{"formula": "amorphous HfO2 on amorphous InGa3Zn2O8", "case": "O atom (bonded to 1 H at 0.97 Å, 1 Zn at 2.02 Å, 1 In at 2.18 Å and 1 Hf at 2.30 Å; bonded to the added H; 0.1 Å into the amorphous InGa3Zn2O8 from the interface) at a Ga vacancy with added H (charge +1; spin moment 1 μB; 1.4 Å into the amorphous InGa3Zn2O8 from the interface) in a stack", "xc": "r2SCAN ΔSCF on HSE06 geometries", "remark": "atoms' shifts narrowly missed their lab check; one small model of the interface; the mean of any spin-split line; includes a wider rearrangement of the stack; atoms move off their sites; the passivant doesn't stay bonded at the defect", "XPS binding-energy shift of O 1s from the same atom's defect-free value [eV]": 2.25}
{"formula": "O(2×2)/Ru(0001) surface with hcp-site O at 1/4 ML coverage", "case": "O atom (in C13H17HfO; bonded to C and Hf) of reacted Hf(MeCp)2Me(OMe) (split into C13H17HfO (on O) and CH3 (on Ru)), areal coverage of 0.57 per square nanometer", "xc": "PBEsol ΔSCF on r2SCAN+rVV10 geometries", "remark": "not checked against measurements; other products may be lower", "core-level O 1s binding-energy shift (relative to O bonded to C and Hf in gaseous Hf(MeCp)2Me(OMe), after adding the adsorbate-free surface's work function) [eV]": -0.29}
{"formula": "amorphous 1:4:1 indium-gallium-zinc oxide", "case": "O atom (neighbours Ga at 1.81 Å (which has 4 O), Zn at 1.89 Å (4 O), Zn at 1.98 Å (5 O)), defect-free, melt-quenched sample 5", "xc": "HSE06 ΔSCF on r2SCAN geometries", "remark": "not checked against measurements; a learned potential made the glass", "ΔEB(O 1s) with respect to the pristine-film O average [eV]": -0.41}
{"formula": "amorphous Al₂O₃ on an amorphous InGa₃Zn₂O₈ substrate", "case": "O atom (bonded to 2 Al at 1.70 to 1.81 Å with an angle of 156°; 4.7 Å from the defect's centre; 3.7 Å into the amorphous Al2O3 from the other interface) at an O vacancy (charge 0; 5.2 Å into the amorphous Al2O3 from the interface) in a stack", "xc": "r2SCAN ΔSCF on HSE06 geometries", "remark": "atoms' shifts narrowly missed their lab check; one small model of the interface", "XPS binding-energy shift of O 1s from the same atom's defect-free value [eV]": -0.01}
{"formula": "amorphous In-Ga-Zn oxide (In:Ga:Zn = 3:1:1)", "case": "hydroxyl's O at interstitial H (charge +1)", "xc": "r2SCAN ΔSCF", "remark": "a learned potential made the glass; without the cell's charged background, about 0.2 eV higher per unit of positive charge; some sites aren't minima in HSE06; some sites include a lasting rearrangement of the glass", "site-averaged O 1s CLS (32 sites, site BE minus mean O BE in the defect-free film) [eV]": 1.52, "O 1s core-level binding energy shift relative to the O average in the defect-free film (minimum over 32 sites) [eV]": 0.62, "maximum ΔEB(O 1s) over 32 sites, referenced to the mean for O in the defect-free film [eV]": 2.04, "ΔBE(O 1s) vs. the defect-free film's O mean, avg. of the 5 sites bonded to 2 In + 1 Zn [eV]": 1.54, "mean O 1s binding energy of the 13 sites bound to 3 In minus that of all O atoms in the defect-free film [eV]": 1.61}
{"formula": "amorphous HfO₂ on an amorphous InGaZnO₄ substrate", "case": "O atom (bonded to 1 H at 0.98 Å and 2 Ga at 1.86 to 1.90 Å; bonded to the added H; 4.2 Å into the amorphous InGaZnO4 from the interface) at a Ga vacancy with added 2 H (charge +2; spin moment 1 μB; 2.3 Å into the amorphous InGaZnO4 from the interface) in a stack", "xc": "r2SCAN ΔSCF on HSE06 geometries", "remark": "atoms' shifts narrowly missed their lab check; one small model of the interface; the mean of any spin-split line; includes a wider rearrangement of the stack; atoms move off their sites", "XPS binding-energy shift of O 1s from the same atom's defect-free value [eV]": 1.62}
{"formula": "amorphous In-Ga-Zn oxide (In:Ga:Zn = 10:1:1)", "case": "O atom (neighbours Ga at 1.85 Å (which has 4 O), Zn at 1.96 Å (4 O), In at 2.17 Å (6 O), In at 2.43 Å (4 O); 3.01 Å from the defect) at an O vacancy with one H 2.5 Å away (charge -1; as H on metal; the missing O was bonded to 3 In and 1 Ga; the metals nearest to the vacant site are Ga at 1.6 Å, In at 2.1 Å, In at 2.2 Å, In at 2.4 Å and In at 3.6 Å)", "xc": "LAK ΔSCF on r2SCAN geometries", "remark": "not checked against measurements; a learned potential made the glass; the structure isn't a minimum in HSE06; metals trap two of the electrons, and in HSE06 such forms are almost never as stable as charge +1; without the cell's charged background, about 0.2 eV higher per unit of positive charge", "ΔEB(O 1s) with respect to the pristine-film O average [eV]": 0.23}
{"formula": "amorphous In-Ga-Zn oxide (In:Ga:Zn = 1:1:2)", "case": "O atom (neighbours Zn at 1.91 Å (which has 3 O), Ga at 1.92 Å (4 O), In at 2.22 Å (6 O), Zn at 2.30 Å (3 O); 2.72 Å from the defect) at an O vacancy holding one H (charge -1; as H on metal; the missing O was bonded to 1 In and 3 Zn; nearest metals Zn at 1.7 Å, In at 1.8 Å, Zn at 2.2 Å, Zn at 2.5 Å and Zn at 3.5 Å)", "xc": "HSE06 ΔSCF on r2SCAN geometries", "remark": "not checked against measurements; a learned potential made the glass; it may ionize in a larger cell; metals trap two of the electrons, and in HSE06 such forms are almost never as stable as charge +1; without the cell's charged background, about 0.2 eV higher per unit of positive charge", "ΔEB(O 1s) with respect to the pristine-film O average [eV]": 0.26}